{"formula": "Zn₂Cd₄Se₅Te", "sg": "P3m1", "case": "Sb substituting for Se (site 2 of 5), 1 in 15", "xc": "PET-OMat-S (machine-learned potential)", "substitution energy [eV]": 2.01}